Simulation summary

1. Zr6CuSn in Pm-3: DFT (r2SCAN) volume 21.2 Å³ per atom
2. FeGa2Al6 in P-62m: hybrid DFT (HSE06) density of states within about 0.2 eV of the Fermi level 0.241 states/eV per atom, spin polarisation near the Fermi level 4.50 %, largest spin moment on one atom 1.352 μB
3. BaSn₂ in P6₃/mmc, no. 194: DFT (LDA) calculated band gap 0.00 eV
4. PtAu₂Al in I4/mcm, no. 140: hybrid DFT (HSE06) density of states within about 0.4 eV of the Fermi level 0.314 states/eV per atom
5. Be₃CdSe₂Te₂ in Fmm2, no. 42: MACE-MPA-0 (machine-learned potential) volume 23.0 Å³ per atom
6. MgTiIrPt in I4̄m2, no. 119: r2SCAN+SOC volume 15.0 Å³ per atom
7. SrMgZn₂Ge₂ in P3̄m1, no. 164, -2.4% biaxial strain parallel to (0001): DFT (LDA) density of states within about 0.2 eV of the Fermi level 0.175 states/eV per atom
8. CuIn4AlS8 in P-42m: DFT (r2SCAN) formation energy -0.82 eV per atom
9. NaHgSbO₄ in I4̄, no. 82: MACE-MPA-0 (machine-learned potential) (remark: doubtful: it relaxed to a cell whose proportions differ from the given one's by over 8%) shear modulus (Hill average) 6.63 GPa, Young's modulus (Hill average) 18.55 GPa, elastic constant C11 47.38 GPa, elastic constant C12 30.33 GPa, elastic constant C13 26.70 GPa, elastic constant C33 29.50 GPa
10. Ti₃SSe₃Te₂ in P3m1, no. 156: HSE06+D3(BJ) volume 21.4 Å³ per atom
11. chalcopyrite MgSiN₂: DFT (r2SCAN) volume 10.5 Å³ per atom
12. Cd₂SnPbAs₄ in I4̄2m, no. 121: HISS calculated band gap 0.00 eV
13. KAlS₂ in R3̄m, no. 166: DFT (r2SCAN) density 2.644 g/cm³, mean distance to the nearest neighbour 2.623 Å, lattice constant a 3.617 Å, lattice constant c 21.65 Å, mean distance from the Al site to its 6 nearest neighbours 2.459 Å
14. Hg₄SSe₂Te in P4̄m2, no. 115: DFT (r2SCAN) formation energy -0.22 eV per atom
15. Ag₄Mg₂InGa in P4/mmm, no. 123: DFT (LDA) calculated band gap 0.00 eV
16. Ca₂WO₅ in C2, no. 5: DFT-PBEsol (remark: without LO-TO splitting) highest zone-center phonon 815 cm⁻¹
17. NaCaLaF6 in P3, -3% biaxial strain in the (0001) plane: AM05 calculated band gap 6.82 eV
18. Ta₇Cr in Cmmm, no. 65: DFT-PBEsol volume 16.9 Å³ per atom
19. CoBiS in Pmn21, +0.75% biaxial strain in the (010) plane: DFT-PBEsol density of states within about 0.2 eV of the Fermi level 0.455 states/eV per atom, energy relative to the unstrained cell 1.132 meV/atom, mean in-plane stress, positive in tension 1.389 GPa
20. Ta₃ZrVN₅ in P3m1, no. 156: MACE-MPA-0 (machine-learned potential) lowest optical phonon at the zone centre (negative if imaginary) 45.33 cm⁻¹
21. BaCaBiF in P4/nmm, no. 129: DFT (r2SCAN) electron effective mass 0.70 electron masses
22. SrPbNb₂O₈ in C2/m, no. 12: SevenNet-0 (machine-learned potential) formation energy -2.23 eV per atom
23. cubic CdSe in F4̄3m, no. 216, -3% uniaxial strain parallel to [110]: PBE0 calculated band gap 2.04 eV; vs experiment: unstrained CdSe (zincblende, F-43m): band gap 1.7 eV (300 K)
24. Hf₂WAu in P4/mmm, no. 123: hybrid DFT (HSE06) bulk modulus 159 GPa